Calculated properties

HSE06 ΔSCF on r2SCAN geometries predicts that a Ga atom (neighbours O at 1.82, 1.87 and 1.91 Å; H at 1.55 Å; nearest metal Ga at 3.12 Å; 1.55 Å from the defect) at an O vacancy holding one H (charge -1; as H on metal; the missing O was bonded to 1 In, 1 Ga and 2 Zn; nearest metals Ga at 1.9 Å, Zn at 2.4 Å, Zn at 2.5 Å, In at 2.9 Å and Ga at 3.4 Å) in a-InGaZnO4 model prepared by cooling at 270 K/ps (remark: not checked against measurements; a learned potential made the glass; it may ionize in a larger cell; metals trap two of the electrons, and in HSE06 such forms are almost never as stable as charge +1; without the cell's charged background, about 0.2 eV higher per unit of positive charge) has a core-level Ga 2p binding-energy shift (relative to its element's mean in the defect-free film) of -0.03 eV.